Calculated properties

compound	symmetry	system	method	remark	substitution energy [eV]
Mo1 Nb1 S2 Se2	P3m1, No. 156	$\mathrm{As_{Se}}$ (next to 3 Mo), 1 in 8	PET-OMat-S (machine-learned potential)	doubtful: it includes the strain energy of another functional's geometry	1.11
S2 Se2 Ta1 W1	P3m1, No. 156	$\mathrm{P_{S}}$ (next to 3 W), 1 in 8	LDA	doubtful: it includes the strain energy of another functional's geometry	1.85
Mg-Sc-Al compound Mg$_{16}$ScAl$_{12}$	I$\bar{4}$3m, No. 217	$\mathrm{Ag_{Mg}}$ (16-fold site), 1 in 16	PBEsol	doubtful	0.03
Cu-Zn-Al compound CuZnAl$_4$	I422, No. 97	$\mathrm{Li_{Cu}}$, 1 in 4	RPBE	doubtful: it includes the strain energy of another functional's geometry	0.42
Ge5 Si4 Sn1	Cm, No. 8	$\mathrm{Sb_{Si}}$ (site 4 of 4), 1 in 12	PET-OMAD-S (machine-learned potential)	-	0.68
hafnium zirconium oxide (HfZr$_3$O$_8$)	Amm2, No. 38	$\mathrm{Y_{Zr}}$ (site 2 of 2), 1 in 6	PET-OMat-S (machine-learned potential)	-	1.99
hafnium tin sulfide (HfSnS$_4$)	P2/m, No. 10	$\mathrm{La_{Hf}}$, under +1.5% of biaxial strain in the (100) plane ({0001} on the underlying hexagonal axes), 1 in 4	PBE+D3(BJ)	-	0.76
scandium bismuth gallium oxide (ScBi$_2$GaO$_6$)	R3, No. 146	$\mathrm{Ge_{Bi}}$ (site 1 of 2), 1 in 8	PBEsol	-	1.17
tetragonal potassium niobate	-	$\mathrm{N_{O}}$ (6-fold site), 1 in 24	PBE	-	5.28
Sc2Au2SnGe	P-4m2	Zr substituting for Sc (site 2 of 2), 1 in 8	r2SCAN	-	1.09
Ge3 Si1	Cm, No. 8	$\mathrm{Bi_{Ge}}$ (site 9 of 9), 1 in 27	PET-MAD-S 1.6 (machine-learned potential)	-	1.24
C15b HfNi$_5$	-	$\mathrm{Pt_{Ni}}$ (6-fold site), 1 in 20	PBE	-	-0.35
lithium sulfide (Li$_2$S)	Immm, No. 71	$\mathrm{Bi_{S}}$, under +3.6% of biaxial strain in the (110) plane, 1 in 8	SCAN	doubtful: it includes the strain energy of another functional's geometry	4.75
CuAl3	P4/mmm	Sn substituting for Al (next to 12 Al), 1 in 24	PBEsol+D3(BJ)	doubtful: it includes the strain energy of another functional's geometry	0.50
yttrium scandium nitride (Y$_2$Sc$_3$N$_5$)	C2/m, No. 12	$\mathrm{Hf_{Sc}}$ (site 1 of 2), 1 in 9	PBE	doubtful: it includes the strain energy of another functional's geometry	-0.59
As1 S3 Tl3	R3m, No. 160	$\mathrm{Se_{As}}$, 1 in 4	revPBE	doubtful: it includes the strain energy of another functional's geometry	1.81
As1 Ga2 Sb1	P3m1, No. 156	$\mathrm{Si_{Sb}}$, 1 in 9	PBEsol	-	0.59
Mo	Im-3m	Pb substituting for Mo, 1 in 32	r2SCAN	doubtful	2.01
magnesium germanium nitride (MgGeN$_2$)	P3m1, No. 156	$\mathrm{Si_{Ge}}$, 1 in 9	PBE	-	-1.75
PbSnSeTe	R3m	Bi substituting for Te, 1 in 7	PBE	doubtful: it includes the strain energy of another functional's geometry	1.19
Ga2 N1 P1	P$\bar{4}$m2, No. 115	$\mathrm{S_{N}}$, 1 in 8	PBE+D4	doubtful: it includes the strain energy of another functional's geometry	-1.05
fluorite-type barium fluoride	-	$\mathrm{Sr_{Ba}}$, 1 in 8	PBEsol	doubtful: it includes the strain energy of another functional's geometry	-0.06
lithium fluoride (LiF)	I4/mmm, No. 139	$\mathrm{Hg_{Li}}$, under +0.5% of biaxial strain in the (001) plane, 1 in 16	SevenNet-0 (machine-learned potential)	-	5.81
MgZn2O3	P3m1	Sb substituting for Mg (site 2 of 2), 1 in 6	PBE+D3	doubtful: it includes the strain energy of another functional's geometry	5.81